When Ti on Hf's site next to Zr on Hf's site in HfO2 in Pca21 (charge -1, spin 1/2, about C1 symmetry, nucleus: Hf with 7 O at 2.05 to 2.29 Å, 3.37 Å from the atom with the most spin) is calculated with HSE06 (remark: hardly checked against measurements for such a metal; the electron may be partly the host's own; the isotropic part lacks core polarization), the ¹⁷⁷Hf principal hyperfine coupling constant (smallest in magnitude) is 6.82 MHz, the ¹⁷⁷Hf principal hyperfine coupling constant (middle by magnitude) is 7.28 MHz and the ¹⁷⁷Hf HFC principal value Aii (greatest in magnitude) is 7.59 MHz.
We ran HSE06 on P on Si's site next to Ti on Hf's site in HfSiO4 in I41/amd (charge -3, spin 1, about C1 symmetry, nucleus: Hf with 8 O at 2.11 to 2.35 Å, 3.55 Å from the atom with the most spin) (remark: hardly checked against measurements for such a metal; the isotropic part lacks core polarization) and found that its ¹⁷⁷Hf principal hyperfine coupling constant (smallest in magnitude) is 4.56 MHz, its ¹⁷⁷Hf principal hyperfine coupling constant (middle by magnitude) is 4.84 MHz and its ¹⁷⁷Hf HFC principal value Aii (greatest in magnitude) is 5.02 MHz.